Calculated properties

A Zn atom (bonded to 4 O; 3.54 Å from the defect) at interstitial H (charge -1; as a hydroxyl; nearest metals Zn at 2.4 Å, In at 2.6 Å, In at 2.6 Å, In at 2.9 Å and Zn at 3.2 Å) in InGaZnO$_4$ (amorphous, low density, 4.75 g/cm³) was studied in HSE06 on r2SCAN geometries (remark: such values missed their lab check; a learned potential made the glass; it may ionize in a larger cell; metals trap two of the electrons, and in HSE06 such forms are almost never as stable as charge +1), where its quadrupole coupling C_Q of ⁶⁷Zn equals -22.2 MHz.